bare W(110), surface W atom (bonded to 10 W, and to N and Ta of the adsorbate; 0.2 Å above the adsorbate-free surface's top heavy atom; one of 2 alike) beside intact adsorbed Ta(NMe2)5, coverage 0.88 per nm² | PBEsol ΔSCF on r²SCAN+rVV10 geometries (remark: its lab check passed, but had no case like this; partly dissociated, with a bond stretched by over 18%; at best metastable, as a reacted form is lower) | W 4f7/2 core-level binding energy (CLBE, Fermi-level reference, aligned to one measured peak) 31.28 eV | W 4f7/2 binding energy shift relative to the substrate peak -0.11 eV